DFT results

HSE06+D3(BJ)-ATM predicts that a 2D slab of WTe2 has an electron affinity of 3.32 eV.
DFT-PBEsol predicts that a 2D slab of Bi2Sb4Se6Te3 has an electron affinity of 4.73 eV.
DFT (LDA) predicts that a 2D slab of SnSSe [P3m1, trigonal] (3-layer-thick film) (remark: doubtful) has an electron affinity of 5.76 eV.
DFT-r2SCAN gives the (010) surface of TaVO5 [P21/m] (9.3 Å film) an electron affinity of 5.21 eV.
HSE06@PBE gives the Ge2SiN4(010) surface [P21/m, monoclinic] (t_film = 7.6 Å) an electron affinity of 4.63 eV.
DFT-PBEsol gives a 2D slab of GaIn2Se3 (remark: doubtful) an electron affinity of 4.52 eV.
DFT-r2SCAN gives the PdSe2(001) surface [Pa-3, cubic] (t_film = 6.2 Å) an electron affinity of 5.22 eV. When PdSe2 (Pbca) is measured, the electron affinity is 4.35 eV (nanostructure, 10.5 nm thick nanosheet).
PBEsol+D3 gives the ordered InP0.5As0.5(11-20) surface [R3m, rhombohedral] (t_film = 10.6 Å) an electron affinity of 4.04 eV.
DFT-HSE06 predicts that a neutral missing Ni atom in a sheet of NiO2 (-1.5% in-plane biaxial strain, 36-atom supercell) has an electron affinity of 7.64 eV.
LDA+SOC predicts that a 2D slab of PtHfS2Se2 [Pm, monoclinic] (1 monolayer) (remark: doubtful) has an electron affinity of 5.08 eV.
HSE06@PBE predicts that the ordered Ga0.5Al0.5P(11-20) surface [P3m1, trigonal] (t_film = 9.6 Å) has an electron affinity of 3.73 eV.
PBE0@PBE predicts that the ordered Cd0.5Zn0.5S0.5Se0.5(11-20) surface [P3m1, trigonal] (t_film = 8.1 Å) has an electron affinity of 3.39 eV.
DFT-PBE gives the BiNaO2(001) surface [C2/c, monoclinic] (t_film = 4.8 Å) an electron affinity of 2.37 eV.
SCAN gives the PbMgO3(11-20) surface [R3c, rhombohedral] (t_film = 10.8 Å) an electron affinity of 6.18 eV.
DFT-HSE06 predicts that a 2D slab of ordered BiSbSe1.5Te1.5 has an electron affinity of 4.63 eV.
DFT-PBEsol gives the YKF4(11-20) surface [R-3m, rhombohedral] (t_film = 5.9 Å) an electron affinity of 1.54 eV.